Calculated properties

| Compound | Space group | System | Functional | Result |
|---|---|---|---|---|
| Nb₃Te (niobium telluride) | No. 223 | (110) face | DFT (LDA) | work function 4.20 eV |
| BaY₂Se₃ (barium yttrium selenide) | No. 164 | - | r2SCAN+rVV10 | density 5.69 g/cm³; energy above competing phases 10 meV/atom; cohesive energy 5.32 eV/atom; states at Fermi level 0.39 per eV per atom |